Computed values

Compound & Symmetry & Case & Method & Remark & Result \\
\hline
Ni3PtSi4 & Pm & (001) in-plane biaxial strain of -1.6% & TPSS & - & average DOS within approximately ±0.4 eV of the Fermi level 0.286 states/eV per atom \\
Ni3Fe2Mn & P4/mmm & - & WC & - & magnetic moment 1.5 μB per atom \\
CoY6Br10 & P-1 & ε_[100] = -3%, uniaxial & PBEsol & doubtful: the cells may differ in a second way, such as a distortion that only some of them made, so their differences needn't come from the stated change & cell volume per atom 29 Å³/atom \\
kesterite copper zinc tin selenide & I-4 & uniaxial [110] strain of +2%, laterally clamped & PET-OMAD-S (machine-learned potential) & - & energy difference ΔE with respect to the unstrained lattice 2.793 meV atom⁻¹; uniaxial normal stress (compression negative) 1.950 GPa \\